DFT results

We ran GAM on PbZn2Te3 [Imm2] (remark: doubtful: the cell is unstable against strain in DFT) and found that its Voigt–Reuss–Hill shear modulus is 4.92 GPa, its Young's modulus (Voigt–Reuss–Hill average) is 13.93 GPa, its Hill-averaged Poisson ratio is 0.416, its longitudinal wave speed cL in a polycrystal is 2.527 km/s, its speed of sound (shear waves, polycrystal) is 0.959 km/s and its elastic Debye temperature θD is 96.93 K.
When ZrNbAl4 [F-43m, cubic] ((001)-plane biaxial strain: +1%) is calculated with PET-OMat-S (machine-learned potential), the min. optical phonon freq. at Γ (imag. as negative) is 126.7 cm-1.
We ran PBEsol+DMFT on CoNi [R-3m, rhombohedral] and found that its largest persistent d-electron local moment in the paramagnet is 0.928 μB, its maximum short-time (τ = 0) d-shell moment is 1.657 μB and its quasiparticle mass enhancement is 2.359.
When PdAgSn4 [P4/mmm, tetragonal] is calculated with HISS+SOC, the computed bandgap energy is 0.00 eV.